Calculated properties

NaLiRu2O6 in C2 was studied in DFT-PBEsol (remark: doubtful: the cell and its end members may not have kept one structure), where its energy of mixing from LiRuO3 and NaRuO3 in the C2/m structure equals 21.26 meV/atom.